Computed values

theta-Al₂O₃ (space group C2/m, No. 12), Hf–vacancy defect pair (Hf_Al–V_Al), charge +1, spin 3/2, on the Al site with 4 O at a mean 1.77 Å and the Al site with 4 O at a mean 1.77 Å, about Cs symmetry, nucleus: Hf with 6 O at 1.98 to 2.16 Å, part of the defect, 3.41 Å from the atom with the most spin
functional: r²SCAN on HSE06 geometries
remark: the ground state is unsure
∫(ρ↑ − ρ↓) dV over the atom's Voronoi cell: -0.008 electrons